Computed values

AlVO3 (space group #148)
functional: r²SCAN+U
E_form: -2.93 eV/atom

TaW5 (space group #65), (331) surface
functional: r²SCAN
work function: 4.22 eV

CaSn2O5 (space group #55)
functional: DD-RSH-CAM with spin-orbit coupling
computed E_g: 5.29 eV

Hg2CdSe3 (space group #44)
functional: r²SCAN+rVV10
E_form: -0.39 eV/atom

Pd5Se8 (space group #216)
functional: r²SCAN
magnetic moment per atom: 0.00 μ_B/atom

Mo2SbAs3O12 (space group Pm)
functional: r²SCAN
κ_lat along the a axis at 300 K from the phonon Boltzmann equation in r2SCAN: 2.48 W/(m K)
κ_L along b at 300 K (r2SCAN, phonon BTE): 4.75 W/(m K)
κ_L,c(300 K) from DFT (r2SCAN) + phonon BTE: 3.19 W/(m K)
r2SCAN BTE mean free path Λ_50 at 50% thermal conductivity accumulation at 300 K: 8.9 nm
Tr(κ_L)/3 of the isotopically pure material at 300 K (BTE, r2SCAN functional): 3.49 W/(m K)
4ph scattering rate Γ_4ph normalised by the total rate for heat-carrying modes at 300 K (BTE with r2SCAN force constants): 11.5 %

antiperovskite La3SnN, (210) surface
functional: r²SCAN
specific surface energy: 0.96 J m-2

K3In4Bi4 (space group Immm)
functional: r²SCAN+rVV10
computed E_g: 0.00 eV

ZnZrNb2O8 (space group #3)
functional: HSE
computed smallest direct band-gap energy E_g,dir: 4.92 eV
computed electronic band gap E_g with SOC included: 4.86 eV

FeSn2 (space group #180)
functional: r²SCAN
compression modulus: 76 GPa

ScIn3S6 (space group I41/amd), temperature: 900, bands: hse06, carriers: holes, doping: 19
functional: r²SCAN's bands fitted to HSE06's (with spin-orbit coupling)
E_CBM − E_VBM of the bands used (HSE06+SOC): 1.81 eV

RhSi (space group Pnma)
functional: r²SCAN
ρ: 7.96 g cm⁻³
energy relative to competing phases: -49 meV/atom
E_coh: 5.89 eV/atom
Fermi-level density of states: 0.27 per eV per atom
experimental value: density = 8.071 g/cm³ (MnP type, X-ray density)

K2Cu2ThS4 (space group #12)
functional: HSE
highest Γ-point phonon frequency without LO–TO splitting (HSE06): 309 1/cm
HSE06 Raman efficiency of the most intense line between 150 and 450 cm⁻¹: 213.6 10⁻⁹ per cm and steradian
HSE06 Raman efficiency summed over all non-longitudinal modes between 150 and 450 cm⁻¹: 425.1 10⁻⁹ per cm and steradian
integrated intensity of the strongest Raman peak between 150 and 450 cm⁻¹ relative to the whole spectrum (HSE06): 30 %
HSE06 phonon frequency ω of the strongest Raman-active mode with 150 < ω < 450 cm⁻¹: 309 1/cm

Zr2MnFe3 (space group #166)
functional: r²SCAN
compression modulus: 133 GPa

CdInAsS (space group #160), (11-20) surface
functional: r²SCAN
valence band maximum below the vacuum level: 5.48 eV

Mg2CdSe3 (space group Cc)
functional: HSE
computed E_g: 2.83 eV

NiCu7 (space group #166)
functional: r²SCAN
second-largest principal plasma energy ħω_p as a fraction of the largest: 1
solar absorptance α_s (flat surface): 23 %
T_vis (daylight, 10 nm thick film): 33 %
plasmonic FOM (−Re ε/Im ε) at 633 nm: 1.00
optical reflectivity at a wavelength of 633 nm: 70 %
absolute reflectance anisotropy between polarizations at 633 nm: 2 points

Ta5Ga3 (space group #140), (101) surface
functional: r²SCAN
work function: 4.26 eV

U2RuGa8 (space group #123)
functional: r²SCAN
compression modulus: 101 GPa

Bi2MgSnO6 (space group #146)
functional: G0W0 with spin-orbit coupling
computed E_g: 4.13 eV

Ba2Ge3 (space group #63)
functional: r²SCAN
volume per atom: 30.1 A^3/atom

sulvanite-type Cu3TaTe4
functional: r²SCAN+rVV10
κ_lat along the a axis at 300 K from the phonon Boltzmann equation in r2SCAN: 5.00 W/(m K)
κ_L along b at 300 K (r2SCAN, phonon BTE): 5.00 W/(m K)
κ_L,c(300 K) from DFT (r2SCAN) + phonon BTE: 5.00 W/(m K)
r2SCAN BTE mean free path Λ_50 at 50% thermal conductivity accumulation at 300 K: 83.5 nm
Tr(κ_L)/3 of the isotopically pure material at 300 K (BTE, r2SCAN functional): 5.07 W/(m K)
4ph scattering rate Γ_4ph normalised by the total rate for heat-carrying modes at 300 K (BTE with r2SCAN force constants): 8.2 %

foordite SnNb2O6
functional: r²SCAN
r2SCAN-BTE phonon thermal conductivity at 300 K, maximised over all directions: 3.18 W/(m K)

Sr2Hf7O16 (space group #148), temperature: 300, mass of: Hf, mass: 91.2
functional: Boltzmann equation in the hybrid HSE06, with Hf's mass set to 91.2
off-diagonal share of the phonon thermal conductivity at 300 K in an HSE06 BTE calculation with the mass of one atomic species changed: 12.55 %
proportion of heat-carrying phonon scattering due to 4-phonon interactions at 300 K (Peierls-Boltzmann equation, HSE06 hybrid functional, one element assigned a different mass): 3.9 %
Λ_50% of κ_L accumulation (300 K, BTE, HSE06, one element's mass changed): 35.1 nm
a-axis phonon thermal conductivity κ_ph at T = 300 K from HSE06 Boltzmann transport with one element's mass artificially changed: 5.57 W/(m K)
κ_ph,b (300 K, HSE06 BTE, modified mass for one atomic species): 5.57 W/(m K)
c-axis κ_L at 300 K (HSE06, phonon BTE, one element's mass modified): 6.52 W/(m K)